First-principles data

crystal & symmetry & case & lab value & method & result \\
\hline
MnFe & No. 65 & - & - & MACE-MPA-0 (machine-learned potential) & lowest optical phonon at the zone centre (negative if imaginary) 91.72 cm⁻¹ \\
Si7C & Pmm2 & - & - & GFN1-xTB (tight binding) & lowest optical phonon at the zone centre (negative if imaginary) 120.7 cm⁻¹ \\
ZrNb2Mo & P4/mmm & - & - & PBEsol & lowest optical phonon at the zone centre (negative if imaginary) 117.2 cm⁻¹; resistivity from phonons at 300 K (in the basal plane) 19.78 μΩ cm; resistivity from phonons at 300 K (along c) 27.21 μΩ cm; electron-phonon coupling constant λ 0.746; electrons' mean free path at 300 K 3.432 nm \\
LaYO3 & Imma & - & - & PBEsol & lowest optical phonon at the zone centre (negative if imaginary) -70.51 cm⁻¹ \\
Cd3Hg2S5 & No. 119 & - & - & PBEsol & lowest optical phonon at the zone centre (negative if imaginary) 24.82 cm⁻¹ \\
RaCd2Bi2 & No. 164 & - & - & r2SCAN & lowest optical phonon at the zone centre (negative if imaginary) 30.44 cm⁻¹ \\
WRh2 & No. 71 & - & - & PBEsol & lowest optical phonon at the zone centre (negative if imaginary) 120.0 cm⁻¹; electron-phonon coupling constant λ 0.660; electrons' mean free path at 300 K 4.538 nm \\
B1 NaBr & - & +2.25% shear deformation between [110] and [001] & - & PBEsol & lowest optical phonon at the zone centre (negative if imaginary) 137.1 cm⁻¹ \\
Zr2N & No. 164 & - & - & PBEsol & lowest optical phonon at the zone centre (negative if imaginary) 145.0 cm⁻¹ \\
HgPb3Se3Te & No. 160 & at 6 GPa & - & PET-OMAD-S (machine-learned potential) & lowest optical phonon at the zone centre (negative if imaginary) 29.80 cm⁻¹ \\
Ca2RhPt3 & No. 166 & +6.75% shear deformation between [1-100] and [0001] & - & HSE06 & lowest optical phonon at the zone centre (negative if imaginary) 71.34 cm⁻¹ \\
Cd4S2SeTe & No. 160 & - & - & Stillinger-Weber (force field) & lowest optical phonon at the zone centre (negative if imaginary) 47.29 cm⁻¹ \\
Ga6P2As3Sb & No. 156 & - & - & r2SCAN & lowest optical phonon at the zone centre (negative if imaginary) 37.53 cm⁻¹; mean lattice thermal conductivity at 300 K 23.66 W/(m K); lattice thermal conductivity across the c axis at 300 K 27.96 W/(m K); mean lattice thermal conductivity at 300 K with a single isotope of each element 24.20 W/(m K) \\
YAu4Ag2 & I4/mmm & - & - & PET-MAD-S 1.6 (machine-learned potential) & lowest optical phonon at the zone centre (negative if imaginary) 46.02 cm⁻¹ \\
Pb2ZrTiO6 & No. 8 & -1.5% (010) biaxial strain & - & r2SCAN & lowest optical phonon at the zone centre (negative if imaginary) 29.43 cm⁻¹ \\
L12 Fe3Ga & - & +3% shear deformation between [001] and [110] & - & r2SCAN & lowest optical phonon at the zone centre (negative if imaginary) 198.5 cm⁻¹ \\
InGa3As2P2 & No. 38 & - & - & r2SCAN & lowest optical phonon at the zone centre (negative if imaginary) 52.56 cm⁻¹; mean lattice thermal conductivity at 300 K 26.04 W/(m K); mean lattice thermal conductivity at 300 K with a single isotope of each element 26.43 W/(m K) \\
Cd2AsI & No. 122 & - & - & PET-OMAD-S (machine-learned potential) & lowest optical phonon at the zone centre (negative if imaginary) 28.03 cm⁻¹ \\
mazorite (Ba3P2O8) & - & +4.5% shear deformation between [1-100] and [11-20] & unstrained Ba3P2O8 (R-3m): refractive index 1.514 (at 589 nm, least principal value) & PBEsol & lowest optical phonon at the zone centre (negative if imaginary) 55.37 cm⁻¹; mean electronic relative permittivity 3.382; long-wavelength refractive index (mean over directions) 1.839 \\
BaAlGaSe4 & No. 40 & - & - & PBEsol & lowest optical phonon at the zone centre (negative if imaginary) 32.24 cm⁻¹; mean electronic relative permittivity 5.889; long-wavelength refractive index (mean over directions) 2.427 \\
Sc3InO & No. 221 & - & - & PBEsol & lowest optical phonon at the zone centre (negative if imaginary) 153.2 cm⁻¹ \\
Ba2CuAl7 & No. 115 & - & - & SevenNet-0 (machine-learned potential) & lowest optical phonon at the zone centre (negative if imaginary) -41.73 cm⁻¹ \\
Pt2IrSi3 & No. 123 & - & - & PBEsol & lowest optical phonon at the zone centre (negative if imaginary) 35.34 cm⁻¹ \\
RbMgAuSe2 & No. 67 & - & - & SOGGA & lowest optical phonon at the zone centre (negative if imaginary) 29.87 cm⁻¹; mean electronic relative permittivity 5.577; long-wavelength refractive index (mean over directions) 2.361 \\